Simulation summary

Sr2Pt4InBi3 (space group P-4m2); r²SCAN+rVV10; formation energy: -0.64 eV/atom
CrHI4 (space group C2/c, monoclinic); r²SCAN+U+rVV10; formation energy: -0.31 eV/atom
Ti6IrBi (space group Pm-3); r2SCAN meta-GGA; formation energy: -0.37 eV/atom
K3ScTa2O8 (space group P-3m1, trigonal); r2SCAN meta-GGA; formation energy: -2.88 eV/atom
Dy2Fe17C3 (space group R-3m, rhombohedral); r2SCAN meta-GGA; formation energy: -0.06 eV/atom
KLiNpBr5 (space group C2/c, monoclinic); r²SCAN+rVV10; formation energy: -1.85 eV/atom
La3CuGa3Ge2 (space group P-62m); r2SCAN meta-GGA; formation energy: -0.68 eV/atom
ErBe13 (space group Fm-3c, cubic); r2SCAN meta-GGA; formation energy: -0.20 eV/atom
Tl2GeAs2S6 (space group P-3, trigonal); r²SCAN+rVV10; formation energy: -0.32 eV/atom
Na3Cr2PaSe6 (space group C2/m, monoclinic); r2SCAN meta-GGA; formation energy: -1.27 eV/atom
K7Fe4Te8 (space group Cc, monoclinic); r²SCAN+rVV10; formation energy: -0.81 eV/atom
Cs3ICl6 (space group Pbam, orthorhombic); r²SCAN+rVV10; formation energy: -1.56 eV/atom